Calculated properties

When Mn on B's site in BN in F-43m (charge +2, spin 1, about Td symmetry, nucleus: B with 4 N at 1.54 to 1.58 Å, 2.63 Å from the atom with the most spin, mean of 12 alike) is calculated with HSE06 (remark: in a test radical the isotropic part was over 25% off the all-electron value), the isotropic ¹¹B hyperfine coupling a is 7.22 MHz and the axial ¹¹B hyperfine coupling b (A∥ = a + 2b) is 1.76 MHz. We ran PBEsol on rescaled r²SCAN geometries on a freestanding 0.81-nm-thick (101)-oriented thin film of Al3Hf in I4/mmm (D022 structure, 9 atomic layers, both faces Al-terminated and cut 0.90 Å above the next Al layer) (remark: partly reconstructed from the ideal cut) and found that its density of states at the Fermi level is 0.235 states/(eV atom). We ran HSE06-D3(BJ)//r²SCAN+rVV10 on the etch reaction BaF2(s) + PMe3(g) → BaF2(PMe3)(g) of BaF2(s) in Fm-3m (remark: only r2SCAN+rVV10 has a lab check's verdict) and found that its overall reaction energy per atom removed is 3.39 eV. We ran r²SCAN+rVV10 on an MFM capacitor at 0 V (ferroelectric: tetragonal P4mm PbZr0.5Ti0.5O3 (001), both electrodes: Rh (001)) (17 cation planes thick, ending in (Zr,Ti)O2, ordered alloy, fcc Rh strained to fit the film, abrupt single-domain model) (remark: not checked against measurements; the electrode is strained by up to 6.0%) and found that its out-of-plane electric field in the film (negative if it opposes the polarization) is -2.9 MV/cm. We ran PBEsol ΔSCF on r²SCAN+rVV10 geometries on a surface Ga atom (bonded to 3 As, and to N of the adsorbate; 0.5 Å below the adsorbate-free surface's top heavy atom) beside intact adsorbed pyridine on bare In0.5Ga0.5As(110) (coverage 0.69 per nm²) (remark: its lab check passed, but had no case like this; the alloy is an ordered stand-in; its calibration, in a metal, may not carry over) and found that its core-level Ga 2p3/2 binding energy (from the vacuum level of the adsorbate-free surface, calibrated to one measured line) is 1121.66 eV. We ran rev-vdW-DF2 on the dissociation of adsorbed HCHO into adsorbed HCO and H on Br-precovered Mo(110) (6.2 Br atoms per nm²) (1.12 nm² cell) (remark: this method missed its lab check on clean surfaces' barriers) and found that its activation barrier from the adsorbed reactant is 0.33 eV, its reverse activation barrier from the separately adsorbed products is 0.99 eV and its energy of the transition state less that on the clean surface, both relative to the gas is 0.56 eV. When a Si atom (bonded to 4 O at 1.57 to 1.73 Å; 2.1 Å from the defect's centre; 1.6 Å into the amorphous SiO2 from the interface) at an O vacancy (charge +2; 3.1 Å into the amorphous SiO2 from the interface) in a stack of Hf0.5Zr0.5O2 on SiO2 (both amorphous) is calculated with PBEsol ΔSCF on HSE06 geometries (remark: atoms' shifts narrowly missed their lab check; one small model of the interface; includes a wider rearrangement of the stack; the frozen core made Si's shifts 12% too large in test molecules), the core-level Si 2p binding-energy shift (relative to the same atom without the defect) is 0.35 eV, the initial-state part of the Si 2p shift (relative to the same atom without the defect) is 0.39 eV and the final-state (screening) part of the Si 2p shift (relative to the same atom without the defect) is -0.04 eV. We ran r²SCAN with a full core hole on an O atom (neighbours Zn at 1.97 Å (which has 4 O), Zn at 1.98 Å (4 O), Zn at 2.00 Å (4 O), Zn at 2.02 Å (4 O)) in amorphous In-Zn-O with In:Zn = 1:2 (defect-free, quenched sample 1, 1 eV broadening, energy scale calibrated to ZnO's measured peak) (remark: not checked against measurements; a learned potential made the glass) and found that its peak cross-section of the O K-edge absorption (1st of 3 peaks) is 1.09 Mb, its peak cross-section of the O K-edge absorption (2nd of 3 peaks) is 1.14 Mb and its peak cross-section of the O K-edge absorption (3rd of 3 peaks) is 0.35 Mb. When the reaction Si2H6* → 2 SiH3* on Si-terminated C54-TiSi2(111) precovered with 3.9 (Cp) per nm² (1.82 nm² cell) is calculated with harmonic transition-state theory on RPBE//rev-vdW-DF2 (remark: the layer has a lower arrangement that the search missed), the log10 of the reaction probability per collision from the gas (300 °C, if the layer doesn't block it) is -23.0. When an unsupported w-GaN(0001) film (P6_3mc, 6 cation layers) (2×2 cell, with 1 × (F⁻ added on the positive face and H⁺ added on the negative face) per 35 Å² cell) is calculated with PBEsol on r²SCAN+rVV10 geometries (remark: not checked against measurements; the relaxation didn't fully converge; unsure, as the film's gap is nearly or fully closed in r2SCAN+rVV10; without spin, though a triplet is lower in r2SCAN+rVV10; includes the effect of the field from its faces' net charge; it may have no barrier to the lower form; only metastable), the excess energy per surface area (mean of both faces, relative to the crystal and free HF at 0 K) is 1.943 J/m², the energy relative to the bulk wurtzite (P63mc) phase and free HF at 0 K is 355.1 meV per cation and the energy change from the bare film (per pair of charges put on the faces, taking up HF, negative if favorable) is -5.004 eV. We ran transition-state theory on HSE06-D3(BJ)//r²SCAN+rVV10 with a ωB97M-V cluster correction on the reaction O-H* + BF3 → O-BF2* + HF (first ligand exchange) on hydroxylated α-cristobalite SiO2(101) (single silanols, 4.9 OH/nm²) (1.63 nm² cell) (remark: r2SCAN+rVV10 missed its lab check on barriers) and found that its log10 of the rate of crossing the barrier in s⁻¹ (from the gas at 1 Torr, per free site, 100 °C) is -0.5, its log10 of the rate of crossing the barrier in s⁻¹ (from the gas at 1 Torr, per free site, 200 °C) is -0.3, its log10 of the rate of crossing the barrier in s⁻¹ (from the gas at 1 Torr, per free site, 300 °C) is -0.2, its log10 of the rate of crossing the barrier in s⁻¹ (from the gas at 1 Torr, per free site, 400 °C) is -0.1, its log10 of the rate constant of crossing the barrier in s⁻¹ (from the adsorbed state, 100 °C) is 2.9 and its log10 of the rate constant of crossing the barrier in s⁻¹ (from the adsorbed state, 200 °C) is 4.8. When an O atom (bonded to 1 In and 2 Ga; 2.71 Å from the defect) at an O vacancy holding one H (charge -1; as H on metal; the missing O was bonded to 1 In and 2 Ga; nearest metals Ga at 1.7 Å, Ga at 2.1 Å, Ga at 2.5 Å, In at 3.2 Å and In at 3.4 Å) in a-InGaZnO (In:Ga:Zn = 1:2:1) is calculated with HSE06 on r²SCAN geometries (remark: such values missed their lab check; a learned potential made the glass; metals trap two of the electrons, and in HSE06 such forms are almost never as stable as charge +1; includes a lasting rearrangement of the glass), the quadrupole coupling C_Q of ¹⁷O is 5.86 MHz. When P42/nmc ZrO2 with S replacing 6.25% of the anions (stress-free, Zr32O60S4 cell) is calculated with HSE06 on r²SCAN+rVV10 geometries (remark: the same calculation in r2SCAN+rVV10 missed its lab check; the tetragonal cell is distorted, and is tetragonal only on average), the energy relative to the polar Pca21 phase is 26.8 meV per formula unit. When an O atom (bonded to 1 Si at 1.69 Å and 3 Hf at 2.22 to 2.46 Å; bonded to the added Si; 4.3 Å into the monoclinic HfO2(010) from the electrode's outer plane) at Si on Hf's site (3.6 Å into the monoclinic HfO2(010) from the electrode's outer plane) in a stack of TiN(001)/m-HfO2(010)/TiN(001) stack with 3.7 extra O atoms per nm² is calculated with PBEsol ΔSCF on r²SCAN geometries (remark: atoms' shifts narrowly missed their lab check; one small model of the interface; includes a wider rearrangement of the stack), the core-level O 1s binding-energy shift (relative to the same atom without the defect) is 0.95 eV, the initial-state part of the O 1s shift (relative to the same atom without the defect) is 0.51 eV and the final-state (screening) part of the O 1s shift (relative to the same atom without the defect) is 0.44 eV. We ran r²SCAN on vacancy-mediated calcium diffusion in ScAl in Pm-3m (starting from Ca on Al's site and a vacancy of Al, whose lowest pair has Ca moved to Sc's site) (remark: not checked against measurements; the whole cell distorts, so it may depend on the cell's size; an upper bound; activation energies built on it missed their lab check) and found that its migration barrier (in all three dimensions) is 3.12 eV and its top of the highest hop in which the guest moves (above the lowest guest-vacancy pair) is 0.75 eV. We ran PBE0-D3(BJ)//ωB97X-D3(BJ) on the gas-phase abstraction Hf(N(CH3)2)3Cp + OH → Hf(CH3NCH2)(N(CH3)2)2Cp + H2O (remark: the same calculation in ωB97M-V missed its lab check on transition metals' reaction enthalpies) and found that its reaction enthalpy at 298 K is -122.2 kJ/mol.